DFT results

HgSn$_{2}$ (Fm-3m) | MACE-MPA-0 (machine-learned potential) | heat of formation: 0.1 eV atom⁻¹